DFT results

a vacuum-separated HfO$_{2}$ (100) slab containing 6 cation planes and constructed from the antipolar orthorhombic structure (space group Pbca) (planes indexed in a 10.0 × 5.2 × 5.0 Å lattice, strained by +1.5% along both in-plane axes, bare surfaces) was studied in r2SCAN+rVV10 (remark: not checked against measurements; it may have no barrier to the lower form; only metastable), where its mean Bader charge of the cations in cation layer 1, counted inward from the surface and averaged over the two faces equals 2.57 e, its mean Bader charge of the cations in cation layer 2, counted inward from the surface and averaged over the two faces equals 2.65 e and its mean Bader charge of the cations in cation layer 3, counted inward from the surface and averaged over the two faces equals 2.66 e.
the aqueous cleavage of the Si-N bond of Si(NH2)3-NH2 (a cluster model of silicon nitride) by H2O2 (keeping its O-O bond) (associative pathway, 3 additional explicit waters, etchant concentration 1 mol/L) was studied in ωB97M-V/C-PCM//B3LYP-D4 (remark: this method missed its lab check; ωB97M-V's Si-N barriers are far below those from measured etch rates), where its largest free energy barrier at 25 °C measured from the reactants or any preceding minimum equals 57.5 kJ mol⁻¹ and its lg(k/s⁻¹) per bond from Eyring theory at 25 °C and c(etchant) = 1 mol/L equals 2.7.
Within HSE06 ΔSCF on r2SCAN+rVV10 geometries, a C atom (bonded to 3 H and B; C-B 1.61 Å) of intact adsorbed BMe3 on amorphous Al2O3 with 7.2 OH per nm² (coverage 0.90 per nm²) (remark: its lab check passed, but had no case like this; one small patch, and a learned potential made the glass; the surface is metastable, as it has a lower form) is found to have a C 1s core-electron binding energy (CEBE) from the adsorbate-free substrate's vacuum level on a scale anchored to one measured line of 288.12 eV.
Within DFT-r2SCAN, near-interfacial O_i defect in a SiO$_{2}$/Si$_{3}$N$_{4}$ stack (2.9 Å into the amorphous Si3N4 from interface 1, bonded to 2 Si at charge +1, bonded to 2 Si at charge -2, Fermi level at the VBM of amorphous Si3N4, against O2 molecules) (remark: one site in one model; not checked against measurements) is found to have a defect formation energy in charge state -2 of 1.18 eV.
Within PBEsol on HSE06 geometries, a silver substitutional on zinc in wurtzite ZnO [P6$_{3}$mc, #186] (charge +1, spin 1, about Cs symmetry, nucleus: Zn with 4 O at 1.95 to 1.99 Å, 3.17 Å from the atom with the most spin, mean of 2 alike) is found to have a C$_{Q}$(⁶⁷Zn) of 7.24 MHz and a Voronoi spin population of the atom of 0.014 electrons.
gaseous GaMe2Br (name: bromodimethylgallium) was studied in PBE0-D3(BJ)//ωB97X-D3(BJ) (remark: not checked against measurements), where its IP_ad equals 9.16 eV, its adiabatic EA equals 0.53 eV and its vertical detachment energy (VDE) of the anion equals 1.55 eV.
gaseous PH(OH)⁺ (singlet, cation of: hydrido(hydroxo)phosphorus) was studied in ωB97X-D3(BJ), where its mode 1 harmonic frequency (6 modes sorted low to high) equals 846 1/cm, its mode 2 harmonic frequency (6 modes sorted low to high) equals 937 1/cm, its mode 3 harmonic frequency (6 modes sorted low to high) equals 1047 1/cm, its mode 4 harmonic frequency (6 modes sorted low to high) equals 1121 1/cm, its mode 5 harmonic frequency (6 modes sorted low to high) equals 2431 1/cm and its mode 6 harmonic frequency (6 modes sorted low to high) equals 3694 1/cm.
Within ωB97M-V//PBE0-D3(BJ), the gas-phase reaction [La(tBu)3]2 → 2 La(tBu)3 (remark: not checked against measurements) is found to have a reaction enthalpy for dissociation at 298 K of 189.8 kJ mol⁻¹, a ΔG$_{rxn}$ at 298 K and 1 bar of 113 kJ mol⁻¹, a ΔG$_{rxn}$ at 500 K and 1 bar of 61 kJ mol⁻¹ and a ΔG$_{rxn}$ at 700 K and 1 bar of 11 kJ mol⁻¹.
Y-doped polar orthorhombic Hf$_{0.5}$Zr$_{0.5}$O$_{2}$ (Pca2₁) with Y on 6.25% of cation sites and charge-compensating vacancies on 1.56% of O sites (zero stress, one Hf$_{15}$Zr$_{15}$Y$_{2}$O$_{63}$ special quasirandom structure (SQS)) was studied in r2SCAN+rVV10, where its ⟨ε^S⟩, static relative permittivity equals 22.9, its ε$_{11}$^S (static, a = long axis) equals 19.8, its low-frequency dielectric constant along [010], clamped cell equals 24.0 and its clamped static relative permittivity along the polar axis c equals 24.7.
One HCl molecule in amorphous carbon-doped silicon oxide (SiCOH) with a methyl/Si molar ratio of unity (represented by Si$_{22}$C$_{22}$O$_{33}$H$_{66}$) was studied in transition-state theory on r2SCAN on r2SCAN+rVV10 geometries (remark: not checked against measurements; the glass is a bond-switching model; uncertain by an order of magnitude or more; a real film may be far more permeable; in some cells a lower path may be missing, or the top is approximate, as no saddle converged, or one of the path's saddles is unconfirmed, so the barrier may be too low), where its median log10 gas permeability over 5 cells (mol·m⁻¹·s⁻¹·Pa⁻¹, dilute limit, 200 °C) equals -18.2 and its median log10 gas permeability over 5 cells (mol·m⁻¹·s⁻¹·Pa⁻¹, dilute limit, 400 °C) equals -17.2.
Within DFT-r2SCAN, a Ga atom (with a share of the trapped electrons; neighbours O at 1.88, 1.91 and 2.00 Å; nearest metal Zn at 2.38 Å; 1.34 Å from the defect) at an O vacancy holding one H (charge -1; as H on metal; the missing O was bonded to 2 Ga and 2 Zn; nearest metals Ga at 1.3 Å, Zn at 1.8 Å, Zn at 2.1 Å, Zn at 3.2 Å and Zn at 3.4 Å) in a-GaZnO (Ga:Zn = 1:1) (remark: such values missed their lab check; a learned potential made the glass; metals trap two of the electrons, and in HSE06 such forms are almost never as stable as charge +1) is found to have a ⁷¹Ga C_Q of -26.0 MHz and an EFG tensor asymmetry of 0.55.
Within r2SCAN+rVV10, Zn/Hf co-substituted wurtzite Al$_{0.75}$Sc$_{0.25}$N with cation-site fractions of 8.33% Zn and 8.33% Hf (zero stress, one Al$_{28}$Sc$_{12}$Hf$_{4}$Zn$_{4}$N$_{48}$ special quasirandom structure (SQS)) is found to have an average Born dynamical charge of Zn transverse to the c axis of 1.90 e, a mean Born dynamical charge of Zn along [0001] or [001] (c axis) of 1.99 e, an average Born dynamical charge of N transverse to the c axis of -2.76 e and a mean Born dynamical charge of N along [0001] or [001] (c axis) of -2.96 e.
A C atom (bonded to 3 H and Si; one of 3 alike) of intact adsorbed SiMe3(OMe) on Ir(111), with a quarter layer of O in fcc hollows (2×2) (coverage 0.98 per nm²) was studied in r2SCAN on r2SCAN+rVV10 geometries (remark: a bond of the surface opens), where its ground-state QTAIM charge of C equals -0.70 e and its initial-state ΔBE(C 1s) range across like atoms (max − min) equals 0.21 eV.
NiCp(NO) adsorbed on Ni(111) was studied in optB88-vdW//rev-vdW-DF2 (remark: the same calculation in rev-vdW-DF2 missed its lab check), where its ΔE$_{ads}$ (negative for stable adsorption) equals -2.23 eV and its formation energy w.r.t. Ni(s) + CH$_{4}$(g) + NH$_{3}$(g) + H$_{2}$O(g) + H$_{2}$(g) equals 6.89 eV.
Within DFT-r2SCAN, L12 LuGa$_{3}$ (remark: not checked against measurements) is found to have a product of bulk resistivity and electron mean free path, ρ₀λ, for constant mean free path of 9.11 ×10⁻¹⁶ Ω m².
Within PBE0-D3(BJ)//ωB97X-D3(BJ), the ionizing collision of an electron with a free SeH(NH$_{2}$) molecule producing Se(NH$_{2}$) + H⁺ + 2e (remark: not checked against measurements) is found to have a thermodynamic threshold (T = 0 K) of 16.34 eV.
Within DFT-r2SCAN, (22$\bar{4}$3)[1$\bar{1}$00] symmetric tilt grain boundary in hcp Hf (remark: this method missed its lab check) is found to have a grain boundary energy per unit area of 0.876 J/m2 and a boundary excess volume V$_{xs}$ per unit area of 0.16 Å.
Within RPBE on rescaled r2SCAN geometries, a freestanding (0001) thin film (t = 0.19 nm) of Pd$_{2}$Si [P$\bar{6}$2m, #189] (1 atomic layer, both faces Pd/Si-terminated and cut 1.75 Å above the next Pd/Si layer, 300 K, current along [11-20]) (remark: not checked against measurements) is found to have a conductance per unit width in the ballistic limit (Fermi energy shifted by -0.2 eV) of 2.43 G₀/nm, a conductance per unit width in the ballistic limit (Fermi energy shifted by -0.1 eV) of 2.64 G₀/nm, a conductance per unit width in the ballistic limit (Fermi energy shifted by +0.1 eV) of 3.64 G₀/nm and a conductance per unit width in the ballistic limit (Fermi energy shifted by +0.2 eV) of 4.03 G₀/nm.
thermal ALD of Rh on Rh(111) from Rh(EtCp)(chd), then O3, then H2 (doses: 10 Pa for 2 s then 100 Pa for 10 s then 100 Pa for 10 s, with 5 s purges, chd: 1,3-cyclohexadiene) was studied in a mean-field microkinetic model on optB88-vdW//rev-vdW-DF2 (worse than guessing on published processes) (remark: this model missed its lab check; the model has no sink for the precursor's carbon, so any that stays limits growth), where its minimum ALD-window substrate temperature (50–400 °C scanned) equals 125 °C.
Within TASK on r2SCAN geometries, InP (F-43m) with Cd replacing 1.56% of the In atoms (3.1×10²⁰ cm⁻³) (ordered doping with neutral centers, lattice parameters constrained to undoped r2SCAN+rVV10 values, excluding spin-orbit coupling) (remark: the same calculation in HSE06 missed its lab check) is found to have a calculated ΔE$_{g}$ on doping (host-like band edges) of -0.028 eV.
gaseous WOS⁺ (doublet, cation of: oxosulfidotungsten) was studied in ωB97X-D3(BJ), where its ZPE correction equals 0.126 eV.
layered hexagonal phase of Al$_{0.83}$Sc$_{0.17}$N with an indium cation fraction of 16.7%, constrained to stay flat (zero stress, one Al$_{32}$Sc$_{8}$In$_{8}$N$_{48}$ special quasirandom structure (SQS)) was studied in DFT-r2SCAN (remark: the same calculation in HSE06 missed its lab check), where its calculated bandgap (counting any defect levels) equals 2.49 eV.
One N2 molecule in densified a-SiO$_{2}$ (at one supercell's bottleneck, ringed by 9 Si and 9 O atoms and centred 2.12 Å from the nearest atom of the empty host, with a closest N–O contact of 2.42 Å) was studied in r2SCAN+rVV10 (remark: not checked against measurements; the glass is a bond-switching model), where its permeation barrier (highest point on the lowest-barrier path through the glass, relative to the free gas) equals 2.02 eV, its diffusion barrier (highest point on the lowest-barrier path through the glass, relative to the lowest-energy site) equals 1.99 eV and its ZPE correction to the permeation barrier equals 0.07 eV.
Within rev-vdW-DF2, Cu(acac) adsorbed on Cu(111) (acac: acetylacetonate) is found to have a sum of net atomic Bader charges over the adsorbate of -0.20 e, a ΔΦ$_{ads}$ at an area of 0.9 nm² per adsorbate of -0.85 eV and a largest harmonic frequency of the adsorbed species of 3106 1/cm.